{"compound": "rhombohedral Li2MgC2O6", "space_group": "R-3m", "method": "MACE-MPA-0 (machine-learned potential)", "formation energy [eV per atom]": -2.0}
{"compound": "tetragonal Ca4Zn", "space_group": "I4/mmm", "method": "hybrid DFT (HSE06)", "volume [Å³ per atom]": 36}